First-principles data

r2SCAN+rVV10//rev-vdW-DF2 predicts that cyclo[C(CCH)CHCH(O)CHCHCH]_ads → cyclo[C(CC)CHCH(O)CHCHCH]_ads + H_ads at the molybdenum (111) surface (remark: the same calculation in rev-vdW-DF2 missed its lab check) has an activation barrier relative to the adsorbed reactant of 0.29 eV. r2SCAN+rVV10//rev-vdW-DF2 predicts that cyclo[C(CHC)CHCHCHCH]* → CHCHCHCHCCHC* on Rh(111) (remark: the same calculation in rev-vdW-DF2 missed its lab check; the slab's lower magnetic state isn't used) has an activation barrier relative to the adsorbed reactant of 1.18 eV. rev-vdW-DF2 predicts that the reaction AlH2(Cp)* → AlH2* + (Cp)* on Al/Co-terminated CoAl(110) (remark: this method missed its lab check; the program warned about an electronic state) has an activation barrier relative to the adsorbed reactant of 0.64 eV and a saddle-point energy with respect to the gaseous reactant of -3.25 eV. r2SCAN+rVV10//rev-vdW-DF2 predicts that the reaction CH2OH* → CH2* + OH* on Si-terminated CoSi2(111) (remark: the same calculation in rev-vdW-DF2 missed its lab check) has an activation barrier relative to the adsorbed reactant of 0.22 eV.